Crystal, Case, Functional, Remark, ⁶⁷Zn NMR quadrupolar coupling parameter C_Q [MHz]
amorphous InGaZnO4 (cooled at 270 K/ps), "Zn atom (bonded to 4 O; 3.73 Å from the defect) at an O vacancy holding one H (charge +1; as H on metal; the missing O was bonded to 2 In and 2 Ga; nearest metals Ga at 1.9 Å, In at 2.2 Å, Ga at 2.6 Å, In at 2.8 Å and In at 3.5 Å)", HSE06 on r2SCAN geometries, "such values missed their lab check; a learned potential made the glass; the sign means little, as η is near 1", -13.5